r²SCAN gives LaLuSc2O6 (Pmn21) a density of 6.57 g/cm³ and a cohesive energy of 7.15 eV/atom.

HSE predicts that sulvanite-type Cu3TaTe4 has a theoretical least direct gap of 2.25 eV and a theoretical band gap with spin-orbit coupling of 1.60 eV.

r2SCAN+rVV10 predicts that CH5B5 (P-1, triclinic) has a theoretical band gap of 6.0 eV.

r2SCAN+rVV10 predicts that C8Zn (P-3m1, trigonal) has a theoretical band gap of 0.0 eV.

rev-vdW-DF2 gives Ga2GeI8 (C2/m, monoclinic) a net magnetic moment of 0.0 μB/atom.

r2SCAN+rVV10 predicts that IMo4S8 (P2/m, monoclinic) has a highest plasma frequency of 3.74 eV and a ratio of the highest to the middle plasma frequency of 3.5.

PET-MAD predicts that CuGeY (P6_3/mmc, hexagonal) (temperature: 1200) has a mean linear thermal expansion from 300 K to 1200 K in dynamics under a universal potential of 11.7 10⁻⁶/K and a largest less least expansion among the cell's axes, from 300 K to 1200 K, in dynamics under a universal potential of 16.1 10⁻⁶/K.

GGA-PBEsol gives O6Pr2RhSc (P2_1/c, monoclinic) a formation energy of -2.8 eV/atom.

r2SCAN+rVV10 predicts that AgF4I (I4/mcm, tetragonal) has a theoretical least direct gap of 2.00 eV.

derived from perturbation theory for the dielectric response (r2SCAN) gives ClInTe (Pm, monoclinic) a birefringence within the layers of 0.323.

r²SCAN gives Ag10CaP2 (I4/mmm, tetragonal) a resistivity at 300 K of a square wire 8 nm wide in r2SCAN of 25.4 μΩ cm.

HSE predicts that Br9Cs3Sn2 (Pnma, orthorhombic) has a theoretical least direct gap of 0.96 eV.

r2SCAN+rVV10 gives KNaZrTe3 (P21/m) a theoretical least direct gap of 0.86 eV.

r²SCAN gives InLiNa2Pd4 (P4/mmm, tetragonal) a formation energy of -0.3 eV/atom.

a thermal average over PBEsol's bands (fitted to HSE06's, with spin-orbit coupling) predicts that AlSb (F-43m, cubic) (carriers: holes) has a holes' conductivity mass on HSE06's bands of 0.394 mₑ.

r²SCAN gives Ba2Cd (I4/mmm, tetragonal) a density of 4.52 g/cm³, an energy above competing phases of -12 meV/atom, a cohesive energy of 1.98 eV/atom and a states at Fermi level of 1.05 per eV per atom.